Calculated properties

ordered TiGa0.75Al0.25 (Pmmm); WC; DOS near EF (about ±0.2 eV): 0.762 states/eV per atom
Li2NbSe2 (P-4m2), +2.4% biaxial strain in the (001) plane; DFT-r2SCAN; DOS near EF (about ±0.2 eV): 0.764 states/eV per atom; energy difference ΔE with respect to the unstrained lattice: 4.391 meV atom⁻¹; mean biaxial stress (tension positive): 1.415 GPa
Ag3Cu3SnP (Pmm2); DFT-PBE; DOS near EF (about ±0.2 eV): 0.239 states/eV per atom
RuNiAl4 (I4/mmm), -1.5% biaxial strain in the (001) plane; DFT-PBE; DOS near EF (about ±0.2 eV): 0.443 states/eV per atom
PbSi6C (P1); vdW-DF-cx; DOS near EF (about ±0.2 eV): 0.193 states/eV per atom
InAuO (P4/mmm); WC (remark: doubtful: it relaxed to a cell whose proportions differ from the given one's by over 8%); DOS near EF (about ±0.2 eV): 0.362 states/eV per atom; average Fermi velocity: 6.074 10⁵ m/s
GdScTe2 (R-3m); DFT-PBEsol (remark: doubtful); DOS near EF (about ±0.2 eV): 1.031 states/eV per atom; spin polarisation of the electronic states near the Fermi level: -45.40 %
B2 AlCo (Pm-3m); DFT (LDA); DOS near EF (about ±0.2 eV): 0.390 states/eV per atom
Ta2Co (I4/mcm); AM05; DOS near EF (about ±0.2 eV): 0.832 states/eV per atom
NbC (Fm-3m), on the lattice of VC; LDA (VWN); DOS near EF (about ±0.2 eV): 0.294 states/eV per atom; average Fermi velocity: 9.409 10⁵ m/s
Cd2Ge2SSeTe2 (Pmm2); DFT-r2SCAN; DOS near EF (about ±0.2 eV): 0.012 states/eV per atom
ZrMoSi2 (Pmm2); SCAN; DOS near EF (about ±0.2 eV): 0.442 states/eV per atom; average Fermi velocity: 5.634 10⁵ m/s
VN (P6_3/mmc), +1% biaxial strain in the (0001) plane; DFT (LDA); DOS near EF (about ±0.2 eV): 0.426 states/eV per atom; average Fermi velocity: 2.887 10⁵ m/s
MnMo3P4 (P-6m2); DFT-PBE; DOS near EF (about ±0.2 eV): 0.489 states/eV per atom; spin polarisation of the electronic states near the Fermi level: 4.35 %; max. atomic spin moment ms: 0.713 μB
rocksalt CeO, -0.5% biaxial strain in the (111) plane; DFT-PBEsol (remark: doubtful); DOS near EF (about ±0.2 eV): 1.238 states/eV per atom
Pb4C3Ge (Cm); DFT-PBEsol; DOS near EF (about ±0.2 eV): 0.357 states/eV per atom